Calculated properties

Within rev-vdW-DF2, cyclo[CH2CH2CH2CH2CH2CH2] adsorbed on Mo(321) is found to have a ΔZPE_ads of -0.03 eV, a Bader charge on the adsorbate (net) of -0.10 e, an adsorbate-induced work function change, one adsorbate per 1.11 nm² of -0.54 eV and a harmonic ν_max of the adsorbate of 2966 cm^-1.